Computed values

formula & symmetry & case & functional & remark & result \\
\hline
WC & #187 & B at a vacancy trap on the C sublattice, 6 W and 2 C around B, counting C vacancy formation relative to pure C, B supplied by B2H6 with loss of H2 & RPBE on rescaled r2SCAN geometries & not checked against measurements & solution energy (without zero-point energy) 0.81 eV; solution energy (with zero-point energy from r2SCAN) 0.51 eV \\
TaC & #225 & interstitial In atom (In_i) & r²SCAN & not checked against measurements; it pushes an atom of C off its site & solution energy (against bulk In) 12.91 eV \\
amorphous TiSi2O6 & - & one He atom, at one cell's lowest site, centred 3.2 Å from the nearest atom of the undisturbed glass, closest contact He to O 3.20 Å & r2SCAN+rVV10 & not checked against measurements; a learned potential made the glass & solution energy (from the free gas, negative if bound) -0.05 eV; zero-point correction to the solution energy 0.01 eV \\
Ta2C & P-3m1 & Sn on C's site, rich limits set by the pure elements or spontaneous vacancies, ignoring other compounds & RPBE on r2SCAN geometries & not checked against measurements & solution energy (Ta-rich, Sn from bulk Sn) 7.25 eV; solution energy (C-rich, Sn from bulk Sn) 9.23 eV \\
Mo3Al & Pm-3n & Pt on Al's site, rich limits set by the pure elements or spontaneous vacancies, ignoring other compounds & PBEsol on r2SCAN geometries & not checked against measurements & solution energy (Mo-rich, Pt from bulk Pt) -0.36 eV; solution energy (Al-rich, Pt from bulk Pt) 0.59 eV \\
a-SiO2 of ordinary density, built by bond switching, containing one interstitial Co atom & - & q = +3, midgap Fermi level, mean over the most stable site in each supercell & DD-PBE0 on r2SCAN geometries & not checked against measurements; the glass is a bond-switching model; charge or spin leaves the guest in some cells & solution energy (against a free Co atom) 3.76 eV \\
Pd2Si & #189 & Cl at a vacancy trap on the Si sublattice, lowest-energy V_Si site, Cl neighbors: 9 Pd, incl. E_f(V_Si), μ_Cl from Cl2(g), μ_Si from pure Si & r²SCAN & not checked against measurements & solution energy (without zero-point energy) 2.08 eV; solution energy (with zero-point energy) 2.10 eV \\
CoSi & #198 & Cl at a vacancy trap on the Si sublattice, 7 Co and 3 Si around the Cl atom, energy to form the vacancy counted, Cl2 gas as the Cl source, removed Si placed in a pure Si reservoir & r²SCAN & not checked against measurements & solution energy (without zero-point energy) 4.73 eV; solution energy (with zero-point energy) 4.77 eV \\
an extra Ni atom in hydrogenated amorphous silicon carbonitride (SiCN:H) with 21% H & - & charge +1, Fermi level at mid-gap, mean over cells' lowest sites & PBEsol on r2SCAN geometries & not checked against measurements; the glass is a bond-switching model; the guest binds to a flaw of the glass in some cells; the glass settled further in some cells & solution energy (against bulk Ni) 1.54 eV; solution energy (against a free Ni atom) -3.92 eV \\
TiSi & #62 & Cd substitutional on Ti (CdTi) & PBEsol on r2SCAN geometries & not checked against measurements & solution energy (against bulk Cd and bulk Ti) 3.80 eV \\
vitreous WO3 & - & one H2 molecule, lowest-energy site in one cell, centered 2.89 Å from the nearest atom of the pristine glass, shortest contact H–O 2.65 Å & r2SCAN on r2SCAN+rVV10 geometries & not checked against measurements; a learned potential made the glass; its cells are open ones, with large voids & solution energy (from the free gas, negative if bound) -0.07 eV \\
HfC & #225 & Os substitutional on Hf (OsHf), chemical-potential range limited by precipitation of the pure elements or by vacancies forming spontaneously, without other compounds as competing phases & r²SCAN & not checked against measurements & solution energy (Hf-rich, Os from bulk Os) 3.70 eV; solution energy (C-rich, Os from bulk Os) 2.25 eV \\